DFT results

[LDA on r²SCAN+rVV10 geometries] free-standing ZrO2 slab (parent phase: polar orthorhombic Pca21, orientation: (001), cation layers: 2), bulk P along [001], H2O surface density of 2 per 27 Å² on each of the two faces (remark: not checked against measurements; it may have no barrier to the lower form; sensitive to the arrangement of H; only metastable): vacuum-level shift on going from the negatively to the positively polarised face = -0.20 eV
[r²SCAN on r²SCAN+rVV10 geometries] unsupported (0001) nanosheet of 6 cation layers taken from the wurtzite polymorph of GaN (P6_3mc), 2×2 supercell, 2 NH2⁻ adsorbed on the positive surface and as many H⁺ on the negative surface per 35 Å² cell (remark: not checked against measurements; unsure, as the film's gap is nearly or fully closed in r2SCAN+rVV10; sensitive to the arrangement of H): vacuum-level shift on going from the negatively to the positively polarised face = -3.42 eV
[HSE06 on r²SCAN+rVV10 geometries] free-standing HfO2 slab (parent phase: polar orthorhombic Pca21, orientation: (001), cation layers: 6), c as the polar axis, each termination takes up 1 HF per cell of area 26 Å², terminations named for their as-cleaved polarity (remark: not checked against measurements; the film left that phase as it relaxed, and what it became depends on the search; sensitive to the arrangement of H): vacuum-level shift on going from the negatively to the positively polarised face = -0.27 eV
[r²SCAN on r²SCAN+rVV10 geometries] a free-standing (101) film of 4 cation layers cut from polar orthorhombic (Pca21) Hf0.5Zr0.5O2, polar axis c, Hf and Zr in alternate planes, with 1 × (OH⁻ added on the positive face and H⁺ added on the negative face) per 37 Å² cell (remark: not checked against measurements; sensitive to the arrangement of H): vacuum-level shift on going from the negatively to the positively polarised face = -0.16 eV